At the HSE level, O-vacancy defect in low-density a-InGaZnO4 (5.53 g cm⁻³) (realization no. 2 of the 168-atom cell) (remark: a learned potential made the glass; not checked against measurements) shows a long-range diffusion barrier relative to the most stable site, q = +2 of 1.64 eV.